Calculated properties

Formula  Symmetry  Case  Method  Remark  Result
cubic Sc2O3  Ia-3  vacancy of Sc next to interstitial H, in its lowest form at each charge  HSE  not checked against measurements  (0/-2) charge transition level above the VBM at -1.5% hydrostatic volume change 1.506 eV; (0/-2) charge transition level above the VBM at +1.5% hydrostatic volume change 1.497 eV; (0/-2) transition level above the valence band maximum under -2% biaxial (001) in-plane strain, for the lowest-energy orientation 1.486 eV; (0/-2) transition level above the valence band maximum under +2% biaxial (001) in-plane strain, for the lowest-energy orientation 1.418 eV; (0/-2) charge transition level above the VBM at -1% strain under uniaxial stress along [110], most favorable defect orientation 1.510 eV; (0/-2) charge transition level above the VBM at +1% strain under uniaxial stress along [110], most favorable defect orientation 1.498 eV
ordered Hf₀.₅Zr₀.₅O₂  Pc  interstitial hydrogen atom next to an oxygen interstitial, an ordered alloy, in its lowest form at each charge  HSE  not checked against measurements  (-1/-3) charge transition level above the VBM at -1.5% hydrostatic volume change 4.235 eV; (-1/-3) charge transition level above the VBM at +1.5% hydrostatic volume change 4.208 eV; thermodynamic transition level ε(-1/-3) relative to the valence band maximum under -2% biaxial strain in the (001) plane 4.192 eV; thermodynamic transition level ε(-1/-3) relative to the valence band maximum under +2% biaxial strain in the (001) plane 4.222 eV; CTL (-1/-3) referenced to the valence band edge at -1% strain, uniaxial loading along [100] 4.169 eV; CTL (-1/-3) referenced to the valence band edge at +1% strain, uniaxial loading along [100] 4.266 eV
monoclinic HfO₂  P2₁/c  hafnium-site manganese, in its lowest form at each charge  HSE  the supercell may bias an open shell's anisotropy; not checked against measurements  (-1/-2) charge transition level above the VBM at -1.5% hydrostatic volume change 2.936 eV; (-1/-2) charge transition level above the VBM at +1.5% hydrostatic volume change 2.753 eV; thermodynamic transition level ε(-1/-2) relative to the valence band maximum under +2% biaxial strain in the (001) plane 2.606 eV; CTL (-1/-2) referenced to the valence band edge at -1% strain, uniaxial loading along [100] 2.903 eV; CTL (-1/-2) referenced to the valence band edge at +1% strain, uniaxial loading along [100] 2.777 eV
diamond cubic Si  Fd-3m  Cr on Si's site, in its lowest form at each charge  HSE  -  (0/-1) charge transition level above the VBM at -1.5% hydrostatic volume change 0.880 eV; (0/-1) charge transition level above the VBM at +1.5% hydrostatic volume change 0.891 eV; (0/-1) transition level above the valence band maximum under -2% biaxial (001) in-plane strain, for the lowest-energy orientation 0.659 eV; (0/-1) transition level above the valence band maximum under +2% biaxial (001) in-plane strain, for the lowest-energy orientation 0.644 eV; (0/-1) charge transition level above the VBM at -1% strain under uniaxial stress along [110], most favorable defect orientation 0.780 eV; (0/-1) charge transition level above the VBM at +1% strain under uniaxial stress along [110], most favorable defect orientation 0.781 eV